DFT results

crystal	space group	case	functional	remark	result
otherwise H-covered Si(110)	-	reaction SiHCl3(g) → SiHCl2* + Cl* (dissociative adsorption) at two top atoms that surface each other across a trough (bare Si and bare Si), 1.25 nm² cell	RPBE//r²SCAN+rVV10	r2SCAN+rVV10 missed its lab check on barriers	activation barrier (from the adsorbed state) 0.47 eV; transition-state energy (relative to the separated reactants) 0.63 eV; reverse barrier 1.94 eV; overall barrier (largest rise from any state to a later one) 0.63 eV
O vacancy plus added NH near the interface between amorphous HfO2 and the amorphous In2O3 beneath it	-	depth in a-HfO2 = 1.0 Å, relative to interface 1	HSE	one site in one model; not checked against measurements	binding energy (positive if bound) relative to a free NH radical (charge 0 before and after) 5.26 eV
pristine Cu(111) surface	-	reaction F* + H* → HF (ligand's removal by adsorbed hydrogen; following HF → F* + H*), 0.88 nm² supercell	rev-vdW-DF2//r²SCAN+rVV10	not checked against measurements	reaction energy (to the separated products) 0.31 eV; reaction energy (to the adsorbed products, before desorption) 0.18 eV; desorption energy of the gaseous product 0.13 eV
the reaction CCHCC(C)O* → CCHC* + CCO* on Ir(211)	-	-	RPBE//rev-vdW-DF2	not checked against measurements	reaction energy (each species adsorbed separately) -0.30 eV
α-cristobalite SiO2(101) with 4.9 single Si-OH groups per nm²	-	reaction O-InMe2* + O3 → O-InMe(OOOMe)* (oxidant's insertion; following O-H* + InMe3 → O-InMe2* + CH4; the grafted In is bonded to one O and one OH of the surface), 1.63 nm² supercell	transition-state theory on rev-vdW-DF2//r²SCAN+rVV10	not checked against measurements; one determinant describes ozone poorly	log10 of the rate of crossing the barrier in s⁻¹ (from the gas at 1 Torr, per free site, 400 °C) 4.7
C	Fd-3m	Ge on C's site	r²SCAN	-	distance from the Ge atom to its nearest neighbour, C (charge 0) 1.77 Å; displacement of the Ge atom from the lattice site (charge 0) 0.00 Å
the gas-phase reaction Zr(iBu)(OMe)3 → ZrH(OMe)3 + Me2C=CH2	-	-	r²SCAN-D4//PBE0-D3(BJ)	not checked against measurements	reaction enthalpy at 298 K 102.3 kJ/mol
AlCpI2 adsorbed on Al-terminated θ-CuAl2(001)	-	-	r²SCAN+rVV10//rev-vdW-DF2	the same calculation in rev-vdW-DF2 missed its lab check on binding energies; an adsorbate has partly split	harmonic free energy of adsorption at 10 Pa (200 °C) -0.66 eV; harmonic free energy of adsorption at 10 Pa (300 °C) -0.40 eV; harmonic free energy of adsorption at 10 Pa (400 °C) -0.14 eV
SiI2N(CH3)2* on Si-terminated C54-TiSi2(111)	-	-	rev-vdW-DF2	-	net Bader charge on the adsorbate -0.62 e; work function change on adsorption (one adsorbate per 1.36 nm²) -0.13 eV; highest harmonic wavenumber of the adsorbate 3039 cm-1
OH-terminated amorphous HfO2 (6.7 OH nm⁻²)	-	reaction benzotriazole → C6H4N3* + H* (by N-H scission), surface cell area 1.19 nm²	optB88-vdW//r²SCAN+rVV10	r2SCAN+rVV10 missed its lab check on barriers; one patch of a glass that a learned potential made	activation barrier (from the adsorbed state) 0.17 eV; transition-state energy (relative to the separated reactants) -1.45 eV
first intermediate in the aqueous cleavage of the Al-O bond of [Al(OH)3-OSi(OH)3]⁻ (a cluster model of a silicate of Al) by HF2⁻	-	3 further explicit waters, etchant at 1 mol/L, a path on which the metal first binds the new group; at this point: with the bond whole and a new group other than water on the metal	ωB97M-V/SMD//B3LYP-D4	continuum solvation is poor at so high a charge	Al-O Wiberg bond order (bond to the leaving group) 0.58; intrinsic atomic orbital charge on the central Al 1.56 e; intrinsic atomic orbital charge on the leaving O -1.07 e; Al-F Wiberg bond order (new bond) 0.55
pristine GaN(10-10)	-	C atom (in C4H12NSi; bonded to 3 H and Si; one of 2 alike) of reacted SiMe3(NMe2) (split into C4H12NSi (on Ga and N) and CH3 (on Ga)), at a coverage of 1.01/nm²	r²SCAN on r²SCAN+rVV10 geometries	other products may be lower	Bader charge of C (ground state) -0.81 e; Bader charge of C (with the core hole, counting its charge) -1.44 e; adsorbate's gain of Bader electrons with the core hole (which overstates the charge transfer) 0.18